Calculations on SrAl2TiO6 (space group P4/mmm) with GGA-PBE yield an electron effective mass of 0.94 m₀.